crystal & symmetry & case & theory & remark & result \\
\hline
YZrCo2 & Amm2 & - & r2SCAN + SOC & - & magnetocrystalline anisotropy energy per unit volume 0.28 MJ/m³ \\
trigonal SrMnIrO6 (strontium manganese iridium oxide) & P312 & - & r2SCAN meta-GGA & - & Neel temperature 196 K; MFA critical temperature T_c 440 K; spin-wave bandwidth 84 meV; maximum spin-wave velocity 25 km s⁻¹ \\
orthorhombic AuInSnS3 (gold indium tin sulfide) & Cmcm & - & r2SCAN meta-GGA & - & gold electric field gradient (V_zz) -43.3 ×10²¹ V/m²; gold electric field gradient (EFG) asymmetry parameter 0.01; magnitude of C_Q(Au) 573 MHz; highest nuclear quadrupole resonance frequency of gold 286 MHz \\
monoclinic Ba2BiSbO6 & C2/m & Sn on the Bi site, in the growth that favours it most & r2SCAN with HSE06 band edges & - & defect formation enthalpy with the Fermi energy at midgap 0.20 eV \\
Tl(0001)/rock salt-structured NaCl(110) & - & - & r2SCAN+rVV10 & - & interfacial distance 3.03 Å \\
orthorhombic Zr3Ti2Co3 intermetallic & Cmcm & - & r2SCAN meta-GGA & - & Neel temperature 88 K \\
LaZnSn & P63/mmc & holes & r2SCAN + SOC & The undoped crystal's own electrons and holes change the coefficient by 10 μV/K or more up to 10²⁰ per cm³ at 300 K, up to 10²¹ at 600 K and up to 10²¹ at 900 K, and the second set's often at heavier doping and lower temperature too. Those values, of which some even have their sign reversed, hang on the overlap, and on giving electrons and holes the same relaxation time. r2SCAN can close a real gap. HSE06 gives these bands no gap & maximum PF/τ at 900 K 0.58 ×10¹⁰ W/(m K² s) \\
triclinic TeS & P1 & - & r2SCAN+rVV10 & - & one-dimensional r.m.s. amplitude of vibration of tellurium atoms at 298 K 0.134 Å; one-dimensional r.m.s. amplitude of vibration of sulfur atoms at 298 K 0.145 Å \\
monoclinic Zr2Co2Ga intermetallic & C2/c & - & r2SCAN + SOC & - & Zr orbital moment for magnetization along [3 0 −1] -0.005 μB; Co orbital moment for magnetization along [3 0 −1] 0.048 μB \\
orthorhombic InAlS3 (indium aluminum sulfide) & Cmc21 & - & r2SCAN+rVV10 & - & u_rms(In) along a at 298 K 0.094 Å; rms displacement u_rms of In along [010] at T = 298 K 0.149 Å; root-mean-square displacement of indium along the c axis at 298 K 0.086 Å; u_rms(Al) along a at 298 K 0.102 Å; rms displacement u_rms of Al along [010] at T = 298 K 0.108 Å; root-mean-square displacement of aluminum along the c axis at 298 K 0.096 Å \\
Fe2Al & Cmcm & - & r2SCAN + SOC & - & orbital moment of Al for a-axis magnetisation -0.002 μB; Al orbital magnetic moment (spin quantization axis along b) -0.002 μB \\
monoclinic KPbFeOF6 & P21/m & - & r2SCAN+U & - & net magnetization 0.00 μB per atom \\
AuAlS2 & C2/c & - & r2SCAN meta-GGA & - & gold electric field gradient (V_zz) -40.2 ×10²¹ V/m²; gold electric field gradient (EFG) asymmetry parameter 0.20; magnitude of C_Q(Au) 532 MHz; highest nuclear quadrupole resonance frequency of gold 268 MHz \\
trigonal YZrIrO6 (yttrium zirconium iridium oxide) & P-31c & - & r2SCAN meta-GGA & - & MFA critical temperature T_c 96 K; asymptotic Curie temperature 0.17 K \\
monoclinic AuAsO4 & C2/c & W on the As site, in equilibrium with the phases into which the crystal would decompose & r2SCAN with HSE06 band edges & - & energy of formation for net charge +1 with the electron chemical potential at the VBM -0.23 eV; energy of formation for net charge 0 with the electron chemical potential at the VBM 2.13 eV; energy of formation for net charge -1 with the electron chemical potential at the VBM 5.32 eV \\
Sc4Co3Pt & Pmmm & - & r2SCAN meta-GGA & - & platinum electric field gradient (V_zz) 16.2 ×10²¹ V/m²; platinum electric field gradient (EFG) asymmetry parameter 0.20 \\